Relaxed structures from a DFT study of the gas-phase ligand exchange Rh(CH3)F5 + Al(CH3)3 → Rh(CH3)2F4 + Al(CH3)2F

They can include metastable forms and fragments. Learned potentials proposed many of the starting structures.

A free molecule (2 C, 4 F, 6 H and 1 Rh atoms, doublet), relaxed in ωB97X-D3(BJ):
13
pbc="F F F"
Rh 0.248 -0.094 0.338
C -1.56 -1.017 0.567
H -2.313 -0.228 0.638
H -1.248 -1.462 1.526
H -1.666 -1.719 -0.263
C 1.293 1.118 -0.931
H 1.399 0.575 -1.873
H 0.76 2.07 -0.973
H 2.177 1.099 -0.273
F 1.311 -0.503 1.776
F 0.887 -1.596 -0.585
F -0.875 0.34 -1.181
F -0.414 1.416 1.233

The products' complex (1 Al, 4 C, 5 F, 12 H and 1 Rh atoms, quartet), relaxed in ωB97X-D3(BJ):
23
pbc="F F F"
Rh 1.506 -0.216 -1.069
C 0.066 -0.318 -3.126
H 0.155 -1.4 -3.256
H 0.72 0.332 -3.716
H -0.865 0.095 -2.726
F 2.807 0.695 -1.983
F 2.148 -1.904 -1.392
F -2.166 0.881 -0.793
F 0.47 1.445 -0.529
F -0.111 -0.874 0.001
Al -0.946 0.687 0.329
C -2.725 -1.172 1.298
H -2.139 -1.526 2.149
H -2.695 -1.729 0.359
H -3.527 -0.45 1.46
C 2.59 -0.104 0.628
H 2.125 -0.807 1.331
H 3.608 -0.398 0.347
H 2.526 0.939 0.962
C -0.904 1.349 2.149
H -1.903 1.441 2.602
H -0.432 2.346 2.176
H -0.306 0.687 2.798

An intermediate (1 Al, 4 C, 5 F, 12 H and 1 Rh atoms, quartet), relaxed in ωB97X-D3(BJ):
23
pbc="F F F"
Rh -1.631 1.327 0.364
C -2.566 1.847 -1.31
H -3.606 1.522 -1.189
H -2.463 2.936 -1.389
H -2.051 1.315 -2.121
F -2.672 -0.238 0.507
F -0.354 2.694 0.123
F -0.253 0.102 -0.709
F 0.395 -0.11 1.901
F -2.773 2.36 1.351
Al 0.86 -0.645 0.389
C -0.645 -2.586 0.615
H -0.507 -3.093 -0.344
H -0.187 -3.034 1.501
H -1.492 -1.898 0.736
C 2.407 1.272 0.199
H 2.983 1.085 1.11
H 1.546 1.952 0.241
H 2.895 1.088 -0.762
C 2.308 -1.806 -0.206
H 3.258 -1.523 0.274
H 2.116 -2.866 0.016
H 2.433 -1.702 -1.297

The reactants' complex (1 Al, 4 C, 5 F, 12 H and 1 Rh atoms, quartet), relaxed in ωB97X-D3(BJ):
23
pbc="F F F"
Rh -0.013 2.003 0.725
C -1.128 3.638 0.299
H -1.818 3.296 -0.481
H -1.611 3.898 1.247
H -0.404 4.389 -0.035
F -0.944 0.818 -0.538
F 0.901 3.062 1.929
F 1.129 2.424 -0.61
F 0.953 -0.009 0.871
F -1.209 1.498 1.982
Al -0.02 -0.884 -0.331
C 1.722 -2.825 0.508
H 1.383 -2.75 1.543
H 1.368 -3.65 -0.114
H 2.594 -2.25 0.189
C -1.453 -1.96 0.442
H -2.414 -1.723 -0.046
H -1.575 -1.744 1.517
H -1.294 -3.046 0.337
C 0.829 -1.033 -2.083
H 1.769 -0.457 -2.12
H 1.066 -2.071 -2.366
H 0.168 -0.623 -2.866
